{"formula": "BaPtGe", "sg": "P213", "xc": "r²SCAN+rVV10", "formation energy from the elements [eV per atom]": -1.01}
{"formula": "iridium tin antimonide IrSnSb", "sg": "P2/m", "xc": "r2SCAN meta-GGA", "calculated VBM–CBM gap [eV]": 0.00}
{"formula": "intermetallic TaGa3(1 1 0)", "sg": "I4/mmm", "xc": "r2SCAN meta-GGA", "γ_surf [J m⁻²]": 1.27}
{"formula": "sodium-doped Cu2O with a dopant concentration of 10^18 cm⁻³, grown at 880 °C and anion share 0.8", "xc": "VASP (PBEsol with hybrid band edges)", "acceptor ionization energy [eV]": 0.145, "log10 of the compensating charge density in cm⁻³": 19.19}
{"formula": "Mo(100)|MgO|CaO|MnO at −2% strain", "xc": "Our DFT code (r²SCAN)", "work function W [eV]": 2.69, "ordering energy [meV]": 15.2, "film force per width F/w [N/m]": -3.56, "separation work [J m⁻²]": 2.84}
{"formula": "potassium copper telluride KCuTe", "sg": "P-6m2", "xc": "r²SCAN+rVV10", "formation energy from the elements [eV per atom]": -0.68}
{"formula": "scandium niobium oxide ScNbO4", "sg": "C2/m", "xc": "r2SCAN meta-GGA", "crystal density [g/cc]": 4.08, "energy relative to competing phases [meV atom⁻¹]": 21, "E_coh per atom [eV per atom]": 6.98}
{"formula": "AcOBr", "sg": "P4/nmm", "case": "face: (0 0 1)", "xc": "r2SCAN meta-GGA", "relative area of the {001} form in the equilibrium morphology [%]": 71}